DFT results

At the r2SCAN+D4 level, Bi8 Se3 (#166) shows a shear modulus μ of 18 GPa and a tensile modulus of 46 GPa.
According to r2SCAN meta-GGA, C2 N3 Ti8 (#12) has a formation energy per atom of -1.32 eV atom⁻¹.
According to r2SCAN meta-GGA, the (010) surface of SrAu2SnS4 (C2221) has a specific surface energy of 0.34 J m-2.
At the HSE06 hybrid DFT level, Cd1 N3 Ti4 (#194) shows a computed energy gap of 0.00 eV.
According to DD-RSH-CAM with spin-orbit coupling, Ba1 S3 Te1 (#62) has a computed bandgap difference (lowest direct − fundamental, DD-RSH-CAM) of 0.22 eV.
According to r2SCAN meta-GGA, the Ag1 Al2 Cu1 Se4 (102) surface (#121) has a specific surface energy of 0.40 J m-2.
According to r2SCAN+rVV10, Ca1 Cs4 F6 (#167) has a bulk elastic modulus of 29 GPa.
At the r2SCAN meta-GGA level, the Ge1 Se2 Sr1 (110) surface (#26) shows a specific surface energy of 0.35 J m-2.
According to r2SCAN meta-GGA, the B2 Fe2 Ir1 (201) surface (#127) has a vacuum work function of 4.97 eV.
At the r2SCAN meta-GGA level, the N1 Nb1 Zr1 (001) surface (#129) shows a vacuum work function of 2.96 eV.
At the r2SCAN+U level, the (010) surface of Mo9O26 (P2/c) shows an E_ad of H2O on a metal(loid) cation of -0.78 eV, an E_ad of CO on a metal(loid) cation of -0.34 eV and an adsorption energy difference (CO minus H2O) at a metal or metalloid cation site of 0.44 eV.
According to r2SCAN meta-GGA, Ge6 Rh7 Tm4 (#229) has a formation energy per atom of -1.04 eV atom⁻¹.
According to r2SCAN meta-GGA, a neutral Ti vacancy in half-Heusler TiRhSb (F-43m) has a vacancy-induced change in total magnetic moment of 2 μB.
At the HSE06 hybrid DFT level, Ba1 O6 Sr1 Ti2 (#123) shows an electron complexity factor (HSE06) of 3.9, a HSE06 conduction-band effective mass in the light-mass direction of 0.68 mₑ, a m_e* (HSE06, heaviest direction) of 0.71 mₑ, a smallest HSE06 direct gap between the first and second conduction bands near the band edge of 0.00 eV, an assured electron complexity factor (HSE06) of 3.9 and an assured HSE06 electron DOS effective mass of 1.73 mₑ.
According to r2SCAN meta-GGA, Be1 Te4 Zn3 (#121) has an ion-clamped dielectric constant (r²SCAN) of 7.60.
At the r2SCAN+rVV10 level, the Br6 Gd1 K3 (021) surface (#5) shows a specific surface energy of 0.20 J m-2.
At the r2SCAN meta-GGA level, the Sc1 Si2 Zr2 (201) surface (#127) shows a vacuum work function of 4.03 eV.
At the r2SCAN meta-GGA level, Al3 Ca1 Pd2 (#191) shows a shear modulus μ of 54 GPa and a tensile modulus of 137 GPa.
At the r2SCAN+rVV10 level, B2 Ba2 Ca1 O6 (#12) shows a hole polaron level above the VBM of 1.87 eV and a self-trapping energy E_ST of a hole of 0.638 eV.
At the r2SCAN meta-GGA level, Ir5 Nb1 (#65) shows a total magnetic moment per atom of 0.00 μB per atom.
At the r2SCAN meta-GGA level, double perovskite Ba2MgWO6 (#225) shows an electron polaron level below the CBM of 1.26 eV, an electron self-trapping energy of 0.35 eV and a self-trapping energy E_ST of an electron polaron on a metal or metalloid atom of 0.35 eV.
According to r2SCAN meta-GGA, a neutral carbon vacancy (V_C) in C3 Nb1 Zr2 (#62) has a vacancy-induced change in total magnetic moment of 0.00 μB.
According to r2SCAN meta-GGA, Fe4 Mg1 Mn4 O24 Sr7 (#160) has a total magnetic moment per atom of 0.55 μB per atom.
According to HSE06, as a correction to r2SCAN, the Ga2 Mg1 N4 Si1 (110) surface (#121) (remark: from the mean of two faces 0.9 eV apart) has an electron affinity (EA) from the HSE06 hybrid functional of 2.42 eV and a HSE06 E_vac − E_VBM at the most stable surface of 6.60 eV.